With r2SCAN molecular dynamics, we obtain for the recoil ejection of OH from the surface of Si0.5Ge0.5(100)-(2×1) with one H on each dimer atom, then O added at 13.1 per nm² (recoil: 7.268 eV to whole OH, direction: outward normal, surface attachment: 1 O-Si bond, depth of group's O below highest atom: 0.26 Å, cell: 1.22 nm², temperature: 0 K, one trajectory) a normal component of the OH kinetic energy after 6.23 fs of 5.34 eV, a normal component of the OH kinetic energy after 13.83 fs of 3.14 eV, a normal component of the OH kinetic energy after 22.8 fs of 1.83 eV, a normal component of the OH kinetic energy after 34.8 fs of 1.22 eV, a normal component of the OH kinetic energy after 49.8 fs of 0.94 eV and a normal component of the OH kinetic energy after 66.3 fs of 0.79 eV. Calculations on the recoil ejection of OH from the surface of initially bare α-quartz SiO2(0001), closed by siloxane bridges, then modified (added HCl: 3.5 per nm²) (kick along the outward normal to the group OH as a whole, which has 1 O-Si bond to the surface and whose O lies 0.72 Å below the highest atom, 1.44 nm² cell at 0 K, one trajectory after a recoil of 6.983 eV) with r2SCAN molecular dynamics yield a normal component of the OH kinetic energy after 6.38 fs of 4.97 eV, a normal component of the OH kinetic energy after 14.39 fs of 2.66 eV, a normal component of the OH kinetic energy after 24.89 fs of 1.25 eV, a normal component of the OH kinetic energy after 41.39 fs of 0.60 eV and a normal component of the OH kinetic energy after 62.39 fs of 0.35 eV.